DFT results

TiRh2Co in C2/m, #12; PBEsol+DMFT; largest lasting moment of a d shell in the paramagnet 0.489 μB; largest instantaneous moment of a d shell 1.573 μB; mass enhancement of the quasiparticles 1.478
GaSF, bromine incorporated on the sulfur sublattice (Br(S)) in a sheet, 1/12 substitution; hybrid DFT (HSE06) (remark: doubtful); work function 3.70 eV
Hf4S2Se5Te in P3m1, #156, neutral sulfur monovacancy (V(S)) (site 1 of 2), pure-element reservoirs, 48-atom supercell; MS0 (remark: doubtful: it includes the strain energy of another functional's geometry); defect formation energy 4.43 eV
PdCuGaO4 in Imma, #74, neutral palladium monovacancy (V(Pd)), pure-element reservoirs, 28-atom supercell; DFT (PBEsol); defect formation energy 2.49 eV
Ti2SiAsTe2, neutral silicon monovacancy (V(Si)) in a sheet, pure-element reservoirs, 24-atom supercell; DFT (r2SCAN) (remark: doubtful); defect formation energy 0.46 eV
Ti4Ni2O in Fd-3m, #227, iron incorporated on the nickel sublattice (Fe(Ni)), 1/8 substitution; PBEsol+DMFT; largest lasting moment of a d shell in the paramagnet 0.398 μB; largest instantaneous moment of a d shell 1.859 μB
InCr4CoSe8 in I-4m2, #119, phosphorus incorporated on the selenium sublattice (P(Se)) (next to 3 Cr and 1 In), 1/16 substitution; DFT (PBEsol); density of states within about 0.4 eV of the Fermi level 0.413 states/eV per atom; spin polarisation near the Fermi level 73.52 %; net spin moment of the cell 18.64 μB; largest spin moment on one atom 2.832 μB
TaAs2 in I4/mmm, (001) surface, 8.5 Å film; DFT (PBEsol); surface energy 0.70 J/m²
wurtz-stannite AgCd2GaSe4 in Pmn21, neutral Ag vacancy, 32-atom cell, from the pure elements; DFT-LDA (remark: doubtful: it includes the strain energy of another functional's geometry); defect formation energy 1.23 eV
Ba2Sr3Pd in Immm, (100) surface, 4.4 Å film; r2SCAN+SOC (remark: doubtful: it includes the strain energy of another functional's geometry); surface energy 0.48 J/m²
Ca2ZrPd9 in P4/mmm, #123, neutral zirconium-on-calcium antisite defect (Zr(Ca)), cell size N_atoms = 24; DFT (PBEsol); density of states within about 0.4 eV of the Fermi level 0.633 states/eV per atom
IrZn8(100) surface in I4/mmm, #139, film 8.1 angstroms in thickness; DFT (r2SCAN); work function 3.95 eV
C15b-type YbCu4In, neutral ytterbium monovacancy (V(Yb)), cell size N_atoms = 24; r2SCAN-L (remark: doubtful); density of states within about 0.4 eV of the Fermi level 0.486 states/eV per atom
V2MoAu in P4/nmm, (001) surface, 12.3 Å film; DFT (PBEsol); surface energy 1.46 J/m²
MnP-type PdSi(110) surface in Pnma, #62, film 8.7 angstroms in thickness; hybrid DFT (HSE06) (remark: doubtful: it includes the strain energy of another functional's geometry); surface energy 1.36 J/m²
Co2Al2Si in P-3m1, #164; mBEEF; density of states within about 0.4 eV of the Fermi level 0.570 states/eV per atom
BaIrNiAs2 in I-4m2, #119, neutral nickel interstitial (Ni(i)), cell size N_atoms = 25; DFT (PBEsol); density of states within about 0.4 eV of the Fermi level 0.666 states/eV per atom
La2ScPt3Si4 in P-4m2, #115, neutral scandium-on-platinum antisite defect (Sc(Pt)) (5-fold site), pure-element reservoirs, 30-atom supercell; DFT (r2SCAN); defect formation energy 2.81 eV
AgTeSe4 in P2/c, (110) surface, 7.9 Å film; OFR2; work function 4.93 eV
Hf3S5Te in P31m, sheet, 1 layer; rVV10; energy of formation -1.44 eV per atom
B20-type MnGe; DFT (PBEsol); net moment 0.93 μB per atom [experiment: saturation moment per atom = 0.95 μB (B20, in a saturating field, 5 K, approximate; field-induced technical saturation above about 13 T, helimagnet, magnetization curves)]
TaMn2Ge in P4/mmm; HISS (remark: doubtful: the cells may be in different spin or electronic states, so their differences needn't come from the stated change); density of states within about 0.4 eV of the Fermi level 0.282 states/eV per atom; spin polarisation near the Fermi level -16.97 %; largest spin moment on one atom 1.626 μB
Ti2NiAl in I4/mmm, #139, neutral nickel monovacancy (V(Ni)), pure-element reservoirs, 32-atom supercell; optPBE-vdW (remark: doubtful: it includes the strain energy of another functional's geometry); defect formation energy 1.22 eV
V8Ir in I4/mmm, (110) surface, 6.3 Å film; hybrid DFT (HSE06) (remark: doubtful: it includes the strain energy of another functional's geometry); surface energy 3.21 J/m²
Al4SeS3Te2 in Cm; DFT (PBEsol); energy of formation -0.81 eV per atom
Pt5S4Se3Te3 in P3m1, #156, neutral tellurium monovacancy (V(Te)) (site 2 of 3), cell size N_atoms = 45; r2SCAN+D3(BJ)-ATM (remark: doubtful: the average over energy may be far from the value at the Fermi level itself, and can even change the other way); density of states within about 0.4 eV of the Fermi level 0.261 states/eV per atom
Sc6HfTi3N8 in Cm; DFT (PBEsol); density of states within about 0.4 eV of the Fermi level 0.373 states/eV per atom; energy of mixing from Sc3Hf2N4 and Sc3Ti2N4 in the R-3m structure 5.601 meV/atom
ScIn3Ga2Al4N10 in C2, #5; MS0 (remark: doubtful: it includes the strain energy of another functional's geometry); energy of mixing from In2GaAl2N5 and Sc2GaAl2N5 in the I-4m2 structure -5.680 meV/atom
LiCuRuBr6 in R3, #146; DFT-LDA; energy of formation -0.87 eV per atom
KLaHf2O6 in C2/m, #12; DFT (r2SCAN); energy of formation -3.46 eV per atom
CdHgZn3Te5 in Cm, #8; DFT (PBEsol); transverse speed of sound in a polycrystal 1.757 km/s; elastic Debye temperature 187.8 K
Ca2ZnO3(001) surface in Immm, #71, film 14.5 angstroms in thickness; vdW-DF3-opt2; electron affinity 2.07 eV